With SevenNet-l3i5 (machine-learned potential), we obtain for monoclinic InRhO4 [P21/c] a bulk modulus of 108 GPa.

With GFN1-xTB (tight binding), we obtain for trigonal Al4InBP6 [P3m1] a bulk modulus of 77 GPa.

Calculations on rhombohedral ScBi3Se3Te3 [R3m] with PET-MAD-S 1.6+D3(BJ) (machine-learned potential) yield a bulk modulus of 34 GPa.

With DFT-PBEsol, we obtain for monoclinic rhodium diarsenide [P21/c] a bulk modulus of 153 GPa.